DFT results

| formula | space group | case | functional | result | expt. |
|---|---|---|---|---|---|
| tetragonal Bi2FeAlO6 | P4/mmm | - | MACE-MPA-0 (machine-learned potential) | modulus of rigidity (Hill average) 88.59 GPa; Young's modulus E in the Hill approximation 217.9 GPa; C11 268.1 GPa; C12 56.82 GPa; C13 82.43 GPa; C33 231.1 GPa | - |
| tetragonal CoCu2Al | P4mm | - | PET-OMat-S (machine-learned potential) | modulus of rigidity (Hill average) 45.22 GPa; Young's modulus E in the Hill approximation 123.3 GPa; C11 164.2 GPa; C12 155.1 GPa; C13 131.0 GPa; C33 191.9 GPa | - |
| MgO | - | - | DFT (PBEsol) | modulus of rigidity (Hill average) 127.6 GPa; Young's modulus E in the Hill approximation 302.8 GPa; C11 300.1 GPa; C12 91.66 GPa; C44 146.0 GPa | shear modulus = 132 GPa (ceramic, 298 K, extrapolated to zero porosity), Young's modulus = 310 GPa (NaCl type, polycrystal), C11 = 293 GPa (cubic, single crystal, 298 K), C12 = 95.4 GPa (single crystal, 298 K), C44 = 156.13 GPa (single crystal, 298 K) |
| rhombohedral InGaSSe | R3m | - | MACE-MPA-0+D3(BJ) (machine-learned potential) | modulus of rigidity (Hill average) 16.53 GPa; Young's modulus E in the Hill approximation 40.99 GPa; C11 83.34 GPa; C12 27.15 GPa; C13 5.25 GPa; C33 30.84 GPa | - |
| trigonal Hg8S3Se3Te2 | P3m1 | - | Stillinger-Weber (force field) | modulus of rigidity (Hill average) 17.56 GPa; Young's modulus E in the Hill approximation 47.39 GPa; C11 74.19 GPa; C12 41.42 GPa; C13 39.32 GPa; C33 85.15 GPa | - |
| InGa2As3 | P3m1 | - | DFT (r2SCAN) | modulus of rigidity (Hill average) 38.16 GPa; Young's modulus E in the Hill approximation 95.77 GPa; C11 118.6 GPa; C12 39.69 GPa; C13 32.99 GPa | - |
| CoCd5O6 | P3m1 | - | CHGNet 0.3.0 (machine-learned potential) | modulus of rigidity (Hill average) 22.15 GPa; Young's modulus E in the Hill approximation 61.41 GPa; C11 119.5 GPa; C12 81.42 GPa; C13 69.98 GPa; C33 127.1 GPa | - |
| InAl2P3 | I-4m2 | on the lattice of InAl2As3 | PET-OMAD-S (machine-learned potential) | modulus of rigidity (Hill average) 35.40 GPa; Young's modulus E in the Hill approximation 84.77 GPa; C11 100.6 GPa; C12 10.97 GPa; C13 29.07 GPa; C33 80.98 GPa | - |